According to DFT-HSE06, LiGaSTe (space group Cc) has a lowest ω_opt(Γ) (< 0 if imaginary) of 68.66 cm^-1.